Simulation summary

* InTi3Se6 [#164]: r²SCAN+rVV10 wavelength (dip in reflectance) 500 nm, reflectance (dip in reflectance) 29 %
* Sr3Si5 [#63]: r²SCAN wavelength (dip in reflectance) 610 nm, reflectance (dip in reflectance) 37 %
* YScTe2 [#164]: r²SCAN+rVV10 wavelength (dip in reflectance) 530 nm, reflectance (dip in reflectance) 20 %
* TaNb2O6 [#136]: r²SCAN wavelength (dip in reflectance) 440 nm, reflectance (dip in reflectance) 9 %
* MgTi5Mn4 [#123]: r²SCAN wavelength (dip in reflectance) 460 nm, reflectance (dip in reflectance) 52 %
* YPd2CuAl4 [#166]: r²SCAN wavelength (dip in reflectance) 400 nm, reflectance (dip in reflectance) 40 %
* B2 dysprosium monoantimonide: r²SCAN+rVV10 wavelength (dip in reflectance) 660 nm, reflectance (dip in reflectance) 25 %
* In2Sn5 [R-3m]: r²SCAN wavelength (dip in reflectance) 620 nm, reflectance (dip in reflectance) 84 %
* Sr2Ag3Zn4Sn [#115]: r²SCAN wavelength (dip in reflectance) 730 nm, reflectance (dip in reflectance) 67 %
* GaSn [#221]: r²SCAN wavelength (dip in reflectance) 720 nm, reflectance (dip in reflectance) 85 %
* SrTiPt2Zn [#119]: r²SCAN wavelength (dip in reflectance) 540 nm, reflectance (dip in reflectance) 41 %
* Ba2Cu3Al5 [Ibam]: r²SCAN wavelength (dip in reflectance) 400 nm, reflectance (dip in reflectance) 48 %
* HfTiN2 [#123]: r²SCAN wavelength (dip in reflectance) 400 nm, reflectance (dip in reflectance) 9 %
* HgPtCl5 [#15]: r²SCAN+rVV10 wavelength (dip in reflectance) 640 nm, reflectance (dip in reflectance) 14 %
* Au4GaSnSb2 [#139]: r²SCAN wavelength (dip in reflectance) 610 nm, reflectance (dip in reflectance) 77 %
* Y3SbTe2 [Immm]: r²SCAN+rVV10 wavelength (dip in reflectance) 730 nm, reflectance (dip in reflectance) 13 %
* Hf2Cu2Zn15 [#166]: r²SCAN wavelength (dip in reflectance) 490 nm, reflectance (dip in reflectance) 51 %
* MgTi2Pt2 [#127]: r²SCAN wavelength (dip in reflectance) 400 nm, reflectance (dip in reflectance) 41 %
* Ru2ZnSb [#225]: r²SCAN wavelength (dip in reflectance) 420 nm, reflectance (dip in reflectance) 40 %
* CaGaSi [#194]: r²SCAN wavelength (dip in reflectance) 690 nm, reflectance (dip in reflectance) 34 %
* Tl3Au2Br7 [#139]: r²SCAN+rVV10 wavelength (dip in reflectance) 580 nm, reflectance (dip in reflectance) 9 %
* Sr2Pd6InSi [#12]: r²SCAN wavelength (dip in reflectance) 740 nm, reflectance (dip in reflectance) 48 %
* La5ScAg4 [#123]: r²SCAN wavelength (dip in reflectance) 610 nm, reflectance (dip in reflectance) 52 %
* ZrNi4Ir [#216]: r²SCAN wavelength (dip in reflectance) 420 nm, reflectance (dip in reflectance) 50 %
* La3Pt4P4 [Immm]: r²SCAN wavelength (dip in reflectance) 430 nm, reflectance (dip in reflectance) 37 %
* Ca3Zn4 [#63]: r²SCAN wavelength (dip in reflectance) 450 nm, reflectance (dip in reflectance) 55 %
* Ca2MgRh2In3 [#8]: r²SCAN wavelength (dip in reflectance) 450 nm, reflectance (dip in reflectance) 48 %
* BaCoAl4Si2 [#123]: r²SCAN wavelength (dip in reflectance) 510 nm, reflectance (dip in reflectance) 47 %
* Sc10Sn4N3 [I4/mmm]: r²SCAN wavelength (dip in reflectance) 420 nm, reflectance (dip in reflectance) 38 %
* CaPdAs2 [#63]: r²SCAN wavelength (dip in reflectance) 650 nm, reflectance (dip in reflectance) 39 %
* La3SeS2 [Immm]: r²SCAN+rVV10 wavelength (dip in reflectance) 520 nm, reflectance (dip in reflectance) 17 %
* RuIrGaGe [F-43m]: r²SCAN wavelength (dip in reflectance) 550 nm, reflectance (dip in reflectance) 46 %